Task: estimate the LDA result for the (131) surface of Nb10C7 [C2/m].
Answer: specific surface energy 2.78 J/m2